Simulation summary

With rev-vdW-DF2//r²SCAN+rVV10, we obtain for the reaction SiH2(NEt2)2 → SiH2(NEt2)* + NEt2* (dissociative adsorption) on bare α-quartz SiO2(0001), closed by siloxane bridges (1.44 nm² cell) (remark: r2SCAN+rVV10 missed its lab check on barriers; may be largely strain; the saddle may be that of another motion) an intrinsic activation energy (adsorbed state to transition state) of 3.52 eV, a ΔETS (vs. separated reactants) of 2.96 eV and an effective barrier (largest climb from any state to a later one along the reaction path) of 3.52 eV.

With HSE06-D3//r²SCAN+rVV10, we obtain for GaEt3 adsorbed on bare GaAs(110) (coverage 0.74 per nm², intact) (remark: the same calculation in r2SCAN+rVV10 missed its lab check; at best metastable, as a reacted form is lower in r2SCAN+rVV10) a binding energy to the surface (negative if bound) of -1.49 eV.

Calculations on a substitutional W impurity at the Zr site in monoclinic zirconia (charge -1, spin 3/2, about C1 symmetry, nucleus: O with 3 Zr at 2.14 to 2.25 Å and 1 W at 2.15 Å, 2.15 Å from the atom with the most spin) with HSE06 yield a site-projected net spin of p character (PAW sphere) of 0.012 electrons.

Calculations on Hf diffusion along the Cu(111)/N-terminated TiN(111) coincidence interface (lattices matched 4:3 by surface cells, in-plane rotation 30°, TiN lattice strained to fit by -2.4% and -2.4%) with RPBE (remark: the same calculation in r2SCAN missed its lab check; an idealized interface; may depend on the cell's width) yield an Em of the Hf interstitial/interstitialcy along [-101] of 1.99 eV and an Em of the Hf interstitial/interstitialcy along [1-21] of 1.99 eV.

Calculations on Mg on Si's site next to Ti on Si's site in 4H-SiC (space group P63mc) (4H polytype, charge 0, spin 1, on the quasi-cubic site of Si and the quasi-cubic site of Si, about C1 symmetry) with HSE06 (remark: the ground state is unsure) yield a net unpaired spin on all carbon atoms combined of 1.81 electrons, a net unpaired spin on all magnesium atoms combined of 0.10 electrons, a net unpaired spin on all silicon atoms combined of 0.06 electrons and a net unpaired spin on all titanium atoms combined of 0.03 electrons.

With LDA, we obtain for an α-In2Se3-type single layer of AlInSeTe2 whose five atomic planes run Te, Al, Se, In, Te from the bottom up (geometry optimized from a polar guess, CN 4 metal at the bottom and CN 6 metal at the top) (remark: not checked against measurements) a lattice constant a of 4.114 angstrom, a vertical distance between the topmost and bottommost atoms of 6.65 angstrom, a height of the middle anion above the metals' mean of 0.343 angstrom, a 2D electric polarization along the upward surface normal of -9.59 pC/m and an electrostatic potential offset of the upper vacuum from the lower vacuum of -1.083 V.

Calculations on a pair of hydrogen and nitrogen interstitials in iridium (Ir) (space group Fm-3m, cubic) (3.27 Å pair in a 108-site cell, first shells of 6 Ir for H and 4 Ir for N, 1 host atom common to both) with PBEsol on rescaled r²SCAN geometries (remark: not checked against measurements) yield a binding energy Eb (positive values indicate an attractive interaction) of -0.043 eV.

With HSE06 on r²SCAN geometries, we obtain for an O atom (bonded to 2 Ga and 1 Zn at 1.87 to 1.94 Å) in amorphous In-Ga-Zn-O (In:Ga:Zn = 1:1:2) (no defects, quench #7) (remark: such values missed their lab check; a learned potential made the glass) a C_Q(¹⁷O) of 5.15 MHz.

With HSE06, we obtain for the nitrogen dangling bond (backed by two gallium atoms and one aluminum atom) with added fluorine near the interface of Al0.25Ga0.75N(0001) with Al2O3 (1.3 Å into the Al0.25Ga0.75N from its (000-1) nitrogen-face interface with Al2O3 (interface 2)) (remark: one site in one model; a lower structure may be missing; the passivant doesn't stay bonded at the defect; the defect moves or rebonds away from this site; this method missed its lab check) a defect transition level (0/-1) above EV of Al0.25Ga0.75N of 1.36 eV and a defect transition level (-1/-2) above EV of Al0.25Ga0.75N of 2.04 eV.

Calculations on the cleavage of the Mo–O bond by aqueous OH⁻ in the MoO2(OH)-OMoO2OH cluster model of MoO3 (hydrolytic pathway, 1 M etchant, 4 added explicit waters) with ωB97M-V/C-PCM//B3LYP-D4 (remark: this method missed its lab check; includes the metal's uptake of water; the metal may hold too few waters; forms with a further bridge, which can be much lower, were left out) yield a G_rel of the reactant complex (RC) at 25 °C, with the infinitely separated reactants set to zero of -111.5 kJ mol⁻¹, a Gibbs free energy of activation for Mo–O bond cleavage at 25 °C relative to the separated reactants of -88.7 kJ mol⁻¹ and a G_rel of the product complex (25 °C, reference: infinitely separated reactants) of -93.8 kJ mol⁻¹.

Calculations on the gas-phase dissociative ionization e⁻ + ZrCpBr2 → ZrCpBr⁺ + Br + 2 e⁻ with CCSD(T)//ωB97X-D3(BJ) (remark: not checked against measurements) yield a thermodynamic threshold (T = 0 K) of 10.89 eV.

With rev-vdW-DF2, we obtain for the band of the bend of OH bonded to three Zn (the lower in wavenumber of 2 such; one mode per cell) at the reacting site before the step O-H* + HfCl4 → O-HfCl3* + HCl on hydroxylated (0001)-oriented wurtzite ZnO surface with 5.6 × 10¹⁴ bridging OH/cm² (1.1 nm² per periodic cell) (remark: such values missed their lab check in r2SCAN+rVV10; the slab has an unscreened polarization field; less sure, as it couples to atoms that were held) a vibrational frequency in the harmonic approximation of 412 cm^-1.

With RPBE//r²SCAN+rVV10, we obtain for the reaction F(g) → F(surface) on clean (2×2) adatom-reconstructed Si(111) surface, with rest atoms, after uptake of 2.6 F atoms/nm² (1.53 nm² slab cell) (remark: r2SCAN+rVV10 missed its lab check on metals; a rebuilt layer, which a real surface needn't reach) a mean reaction energy between zero coverage and this coverage of -5.44 eV.

Calculations on a C atom (in C8H8O2Ru; bonded to H, 2 C and Ru; C-C 1.43 to 1.52 Å, C-Ru 2.25 Å; one of 2 alike) of the adsorbed product of the step Ru(chd)(CO)3 → Ru(chd)(CO)2* + CO (chd = 1,3-cyclohexadiene) on (0001)-oriented α-Al2O3 with its surface hydroxylated to 15.3 bridging OH per nm² (θ = 0.73 nm⁻²) with r²SCAN ΔSCF on r²SCAN+rVV10 geometries (remark: not checked against measurements; the product may have lower forms) yield a core-level C 1s binding-energy shift (relative to C bonded to H, 2 C and Ru in gaseous Ru(chd)(CO)3, C-C 1.43 to 1.51 Å, C-Ru 2.22 Å) of -1.62 eV, an initial-state part of the C 1s shift (relative to C bonded to H, 2 C and Ru in gaseous Ru(chd)(CO)3, C-C 1.43 to 1.51 Å, C-Ru 2.22 Å) of -0.79 eV and a final-state (screening) part of the C 1s shift (relative to C bonded to H, 2 C and Ru in gaseous Ru(chd)(CO)3, C-C 1.43 to 1.51 Å, C-Ru 2.22 Å) of -0.83 eV.

Calculations on an ordered monolayer of the phosphonic acid C12H27O3P (R-PO(OH)2 → RPO3H* + ½ H2, R = dodecyl) on clean Pd(111) (molecular coverage 5.09 nm⁻², 1 per periodic cell) with optB88-vdW on rev-vdW-DF2 geometries (remark: not checked against measurements; r2SCAN+rVV10's magnetism here may be an artefact; noisy by about 0.05 eV) yield a work function of the unfunctionalized surface of 5.59 eV.

Calculations on an H atom (neighbours Ga at 1.67 Å (which has 3 O), Ga at 1.97 Å (4 O); nearest O at 2.50 and 2.51 Å) at an O vacancy holding one H (charge 0; as H on metal; the missing O was bonded to 3 Ga; nearest metals Ga at 1.5 Å, Ga at 1.7 Å, Ga at 2.7 Å, Ga at 2.8 Å and Ga at 3.4 Å) in a-Ga2O3 with HSE06 on r²SCAN geometries (remark: not checked against measurements; a learned potential made the glass; this form is never the stable one in HSE06) yield a ¹H Fermi contact hyperfine coupling of 152 MHz, a ¹H A-tensor principal value (smallest by absolute value) of 145 MHz, a ¹H hyperfine coupling tensor principal component (intermediate in magnitude) of 148 MHz and a principal value of A(¹H) with the largest magnitude of 164 MHz.